Computed values

a mean-field microkinetic model on optB88-vdW//rev-vdW-DF2 (worse than guessing on published processes) run on AB-type thermal ALD of Ru on Ru(0001) (A = Ru(EtCp)2, B = O3), doses: 10 Pa for 2 s then 100 Pa for 10 s, with 5 s purges (remark: this model missed its lab check; the model has no sink for the precursor's carbon, so any that stays limits growth) finished: lowest deposition temperature within the ALD window, scanned from 50 to 400 °C = 325 °C